When Ag₅Ni₆Ir (Immm) is calculated with DFT (PBEsol), the formation energy from the elements is 0.3 eV/atom.
We ran DFT (PBEsol) on In₇Au₂Ba₃ (R3̄m) and found that its formation energy from the elements is -0.5 eV/atom.
We ran HSE06 hybrid DFT on Ba3In2Sn3 (Cmcm) and found that its formation energy from the elements is -0.6 eV/atom.
When IrZrScMg (F4̄3m) is calculated with optB86b-vdW (remark: doubtful: it includes the strain energy of another functional's geometry), the formation energy from the elements is -0.5 eV/atom.